Calculated properties

## KPt2ScO6 (P-31m, no. 162)
hybrid DFT (HSE06) results
calculated energy gap: 3.75 eV

## manganese germanium phosphide (I-42d, no. 122)
hybrid DFT (HSE06) results
calculated energy gap: 1.98 eV